First-principles data

Au_i in cubic diamond (C) was studied in r2SCAN with HSE06 band edges (remark: a lower state may be missing; not converged with the cell's size; the guest may have taken a host atom's site; such peaks were too low in GaN), where its photoluminescence peak energy for radiative recombination of a valence-band hole with the defect in charge state -1 equals 3.18 eV.
Na_i in ordered Hf0.5Zr0.5O2 (P-1) (alloy with ordered site occupancies) was studied in r2SCAN with HSE06 band edges + a polaron self-interaction correction (remark: a lower state may be missing; such peaks were too low in GaN), where its photoluminescence peak energy for radiative recombination of a valence-band hole with the defect in charge state 0 equals 4.15 eV.
Within r2SCAN with HSE06 band edges, Mn on Si's site in 4H-SiC (P63mc) (on the 2a site with 4 C neighbours at a mean 1.88 Å) (remark: such peaks were too low in GaN; this method missed its lab check on levels) is found to have a peak photon energy emitted if electron capture by the +1 charge state is radiative of 1.28 eV.
Cu_i in tetragonal perovskite BaTiO3 was studied in r2SCAN with HSE06 band edges (remark: the perfect host is probably unstable at 0 K; a lower state may be missing; such peaks were too low in GaN), where its peak photon energy emitted if electron capture by the +3 charge state is radiative equals 1.08 eV.
Vanadium incorporated on the In sublattice in bixbyite In2O3 (Ia-3) (24d site, 6-fold O coordination, mean distance 2.19 Å) was studied in r2SCAN with HSE06 band edges + a polaron self-interaction correction (remark: such peaks were too low in GaN; this method missed its lab check on levels), where its photoluminescence peak energy for radiative recombination of a valence-band hole with the defect in charge state +1 equals 1.02 eV.
Within r2SCAN with HSE06 band edges + a polaron self-interaction correction, Sr_Ga in beta-Ga2O3 (4i lattice site, nearest-neighbour shell of 6 O atoms, mean separation 2.00 Å) (remark: such peaks were too low in GaN; this method missed its lab check on levels) is found to have a peak photon energy emitted if electron capture by the 0 charge state is radiative of 1.73 eV.
Cu_i in ZrO2 (zirconium oxide) (P4_2/nmc) was studied in r2SCAN with HSE06 band edges (remark: a lower state may be missing; such peaks were too low in GaN), where its peak photon energy emitted if electron capture by the +2 charge state is radiative equals 2.15 eV.
Ni_i in ordered PbZr0.5Ti0.5O3 (R3m) was studied in r2SCAN with HSE06 band edges (remark: a lower state may be missing; such peaks were too low in GaN), where its photoluminescence peak energy for radiative recombination of a valence-band hole with the defect in charge state +1 equals 0.98 eV.
B_O in cuprite (Cu2O) was studied in r2SCAN with HSE06 band edges (remark: such peaks were too low in GaN), where its peak photon energy emitted if electron capture by the +1 charge state is radiative equals 0.74 eV.
Within r2SCAN with HSE06 band edges, interstitial Mo in Si2ON2 (Cmc21) (remark: a lower state may be missing; an unsure finite-size correction; such peaks were too low in GaN) is found to have a peak photon energy emitted if electron capture by the +2 charge state is radiative of 2.39 eV.
As_i in AlSb (aluminum antimonide) was studied in r2SCAN+rVV10 with HSE06 band edges (remark: a lower state may be missing; a charge may not be stable; such peaks were too low in GaN), where its peak photon energy emitted if electron capture by the 0 charge state is radiative equals 0.83 eV.
B on Hf's site in HfO2 (Pca21) was studied in r2SCAN with HSE06 band edges + a polaron self-interaction correction (remark: a charge may not be stable; such peaks were too low in GaN; this method missed its lab check on levels), where its peak photon energy emitted if electron capture by the 0 charge state is radiative equals 3.70 eV.
Be on B's site in Al7BN8 (Cm) (an ordered alloy) was studied in r2SCAN with HSE06 band edges + a polaron self-interaction correction (remark: such peaks were too low in GaN; this method missed its lab check on levels), where its peak photon energy emitted if electron capture by the 0 charge state is radiative equals 2.98 eV.
Within r2SCAN+rVV10 with HSE06 band edges, Pd_B in h-BN (P6_3/mmc) (remark: such peaks were too low in GaN) is found to have a photoluminescence peak energy for radiative recombination of a valence-band hole with the defect in charge state -1 of 2.55 eV.
C_Al in ordered Sc0.125Al0.875N (Cm) (atomically ordered alloy, substitution at the 2a Wyckoff site, 4 neighbouring N atoms, average site–N distance 1.91 Å) was studied in r2SCAN with HSE06 band edges (remark: such peaks were too low in GaN; this method missed its lab check on levels), where its photoluminescence peak energy for radiative recombination of a valence-band hole with the defect in charge state -1 equals 2.23 eV.
Within r2SCAN with HSE06 band edges, W_Ge in α-quartz GeO2 (remark: such peaks were too low in GaN) is found to have a photoluminescence peak energy for radiative recombination of a valence-band hole with the defect in charge state +1 of 2.19 eV.
Within r2SCAN with HSE06 band edges + a polaron self-interaction correction, La_Al in MgAl2O4 spinel (Fd-3m) (remark: such peaks were too low in GaN) is found to have a peak photon energy emitted if electron capture by the +1 charge state is radiative of 5.17 eV.
Cl_i in cristobalite-like GeSe2 (I-42d) was studied in r2SCAN+rVV10 with HSE06 band edges (remark: a lower state may be missing; such peaks were too low in GaN), where its photoluminescence peak energy for radiative recombination of a valence-band hole with the defect in charge state -1 equals 0.55 eV.
Au_Mg in MgO (magnesium oxide) was studied in r2SCAN with HSE06 band edges (remark: such peaks were too low in GaN; this method missed its lab check on levels), where its photoluminescence peak energy for radiative recombination of a valence-band hole with the defect in charge state -1 equals 2.39 eV.
Cr_Ga in CuAu-ordered Ga0.5Al0.5As (alloy with ordered site occupancies) was studied in r2SCAN with HSE06 band edges (remark: such peaks were too low in GaN; this method missed its lab check on levels), where its photoluminescence peak energy for radiative recombination of a valence-band hole with the defect in charge state -1 equals 0.90 eV.
Within r2SCAN with HSE06 band edges, interstitial Co in cubic BAs (F-43m) (remark: a lower state may be missing; such peaks were too low in GaN) is found to have a photoluminescence peak energy for radiative recombination of a valence-band hole with the defect in charge state 0 of 0.91 eV.
Ta_Pb in tetragonal PbTiO3 was studied in r2SCAN with HSE06 band edges + a polaron self-interaction correction (remark: such peaks were too low in GaN), where its photoluminescence peak energy for radiative recombination of a valence-band hole with the defect in charge state +2 equals 1.99 eV.
As_Nb in zeta-Nb2O5 was studied in r2SCAN with HSE06 band edges (remark: such peaks were too low in GaN), where its photoluminescence peak energy for radiative recombination of a valence-band hole with the defect in charge state -2 equals 1.94 eV.
Within r2SCAN with HSE06 band edges, interstitial Cl in InAl7N8 (Cm) (an ordered alloy) (remark: a lower state may be missing; not converged with the cell's size; such peaks were too low in GaN) is found to have a photoluminescence peak energy for radiative recombination of a valence-band hole with the defect in charge state -1 of 2.40 eV.
B_Mo in 2H-MoSe2 was studied in r2SCAN+rVV10 with HSE06 band edges (remark: a lower state may be missing; such peaks were too low in GaN; this method missed its lab check on levels), where its peak photon energy emitted if electron capture by the 0 charge state is radiative equals 0.74 eV.
Within r2SCAN+rVV10 with HSE06 band edges, Ge_W in 2H-WSe2 (remark: such peaks were too low in GaN) is found to have a photoluminescence peak energy for radiative recombination of a valence-band hole with the defect in charge state -2 of 0.81 eV.
N_i in ZnTe (zinc telluride) was studied in r2SCAN+rVV10 with HSE06 band edges (remark: a lower state may be missing; such peaks were too low in GaN), where its peak photon energy emitted if electron capture by the 0 charge state is radiative equals 1.00 eV.
Within r2SCAN+rVV10 with HSE06 band edges, Sn_Mo in 3R-MoS2 (remark: such peaks were too low in GaN) is found to have a photoluminescence peak energy for radiative recombination of a valence-band hole with the defect in charge state -2 of 0.89 eV.
Si_i in sellaite (MgF2) was studied in r2SCAN with HSE06 band edges (remark: a lower state may be missing; an unsure finite-size correction; the guest may have taken a host atom's site; such peaks were too low in GaN), where its photoluminescence peak energy for radiative recombination of a valence-band hole with the defect in charge state +1 equals 3.43 eV.
P_i in α-Al2O3 was studied in r2SCAN with HSE06 band edges (remark: a lower state may be missing; not converged with the cell's size; an unsure finite-size correction; such peaks were too low in GaN), where its peak photon energy emitted if electron capture by the +4 charge state is radiative equals 3.18 eV.
P_Se in GeAsSe (Pnna) was studied in r2SCAN+rVV10 with HSE06 band edges (remark: such peaks were too low in GaN; this method missed its lab check on levels), where its peak photon energy emitted if electron capture by the 0 charge state is radiative equals 1.01 eV.
Interstitial Li in ZrSiO4 (I41/amd) was studied in r2SCAN with HSE06 band edges + a polaron self-interaction correction (remark: a lower state may be missing; such peaks were too low in GaN), where its photoluminescence peak energy for radiative recombination of a valence-band hole with the defect in charge state 0 equals 4.46 eV.